Calculated properties

Crystal	System	Method	Electronic DOS in a window of about ±0.4 eV centered on the Fermi energy [states/eV per atom]
L1₁-ordered PtCu	Pt-site Au (Au_Pt), 1 in 16	rVV10	0.540